Computed values

We ran r2SCAN on a hafnium–oxygen divacancy (v_Hf–v_O) in monoclinic HfO₂ (global-minimum configuration found for each charge state) (remark: the supercell may bias an open shell's anisotropy; not checked against measurements) and found that its slope of the formation energy with tensile biaxial strain in the (001) plane (charge -3, Fermi level at the valence band top) is -133 meV/% and its slope of the formation energy with tensile strain under uniaxial stress along [100] (charge -3, Fermi level at the valence band top) is -161 meV/%.
We ran r2SCAN on a substitutional Mn impurity at the Al site (Mn_Al) in alpha-Al₂O₃ (global-minimum configuration found for each charge state) (remark: the supercell may bias an open shell's anisotropy; not checked against measurements) and found that its slope of the formation energy with tensile biaxial strain in the (001) plane (charge +1, Fermi level at the valence band top) is 46 meV/% and its slope of the formation energy with tensile strain under uniaxial stress along [100] (charge +1, Fermi level at the valence band top) is 16 meV/%.
When an As–B defect pair (As_Si–B_Si) in alpha-quartz SiO₂ (global-minimum configuration found for each charge state) is calculated with r2SCAN (remark: the supercell may bias an open shell's anisotropy; not checked against measurements), the slope of the formation energy with tensile biaxial strain in the (001) plane (charge +1, Fermi level at the valence band top) is 73 meV/%, the slope of the formation energy with tensile strain under uniaxial stress along [100] (charge +1, Fermi level at the valence band top, minimum over orientations) is 22 meV/% and the slope of the formation energy with tensile strain under uniaxial stress along [100] (charge +1, Fermi level at the valence band top, maximum over orientations) is 40 meV/%.
When a substitutional Co impurity at the Ga site (Co_Ga) in β-Ga₂O₃ in C2/m, No. 12 (global-minimum configuration found for each charge state) is calculated with DD-r²SCAN (remark: the supercell may bias an open shell's anisotropy; not checked against measurements), the slope of the formation energy with tensile biaxial strain in the (001) plane (charge -1, Fermi level at the valence band top) is -85 meV/% and the slope of the formation energy with tensile strain under uniaxial stress along [100] (charge -1, Fermi level at the valence band top) is -15 meV/%.
When a substitutional Y impurity at the Si site (Y_Si) in β-Si₃N₄ (global-minimum configuration found for each charge state) is calculated with HSE06 (remark: the supercell may bias an open shell's anisotropy; not checked against measurements), the slope of the formation energy with tensile biaxial strain in the (001) plane (charge 0) is -422 meV/%, the slope of the formation energy with tensile strain under uniaxial stress along [100] (charge 0, minimum over orientations) is -204 meV/% and the slope of the formation energy with tensile strain under uniaxial stress along [100] (charge 0, maximum over orientations) is -60 meV/%.
We ran HSE06 on a substitutional Mn impurity at the Mg site (Mn_Mg) in MgO (global-minimum configuration found for each charge state) (remark: the supercell may bias an open shell's anisotropy; not checked against measurements) and found that its slope of the formation energy with tensile biaxial strain in the (001) plane (charge +1, Fermi level at the valence band top, minimum over orientations) is -39 meV/%, its slope of the formation energy with tensile biaxial strain in the (001) plane (charge +1, Fermi level at the valence band top, maximum over orientations) is 53 meV/%, its slope of the formation energy with tensile strain under uniaxial stress along [110] (charge +1, Fermi level at the valence band top, minimum over orientations) is -19 meV/% and its slope of the formation energy with tensile strain under uniaxial stress along [110] (charge +1, Fermi level at the valence band top, maximum over orientations) is 25 meV/%.
When a F–vacancy defect pair (F_O–v_O) in baddeleyite (ZrO₂) (global-minimum configuration found for each charge state) is calculated with DD-r²SCAN (remark: the supercell may bias an open shell's anisotropy; not checked against measurements), the slope of the formation energy with tensile biaxial strain in the (001) plane (charge 0) is -32 meV/% and the slope of the formation energy with tensile strain under uniaxial stress along [100] (charge 0) is -1 meV/%.
We ran HSE06 on Cr on Ga's site in InGaZnO4 in P2/m (with its cations ordered, in its lowest form at each charge) (remark: the supercell may bias an open shell's anisotropy; not checked against measurements) and found that its slope of the formation energy with tensile biaxial strain in the (001) plane (charge +1, Fermi level at the valence band top) is 61 meV/% and its slope of the formation energy with tensile strain under uniaxial stress along [100] (charge +1, Fermi level at the valence band top) is 10 meV/%.